Calculations on a single silver adatom at a close-packed step of Nb(110) with GGA-PBEsol yield an adsorption energy difference between the foot of the step and the terrace (step minus terrace, negative if the step is favored) of -0.400 eV.
Calculations on one Ag adatom at the A step of Au(111), the step with a square microfacet with r²SCAN+rVV10 yield an adsorption energy difference between the foot of the step and the terrace (step minus terrace, negative if the step is favored) of -0.665 eV.